Simulation summary

| crystal | space group | method | remark | conduction-band effective mass [m_e] |
|---|---|---|---|---|
| NaLiBe2As2 | P-3m1, No. 164 | TASK | doubtful | 0.65 |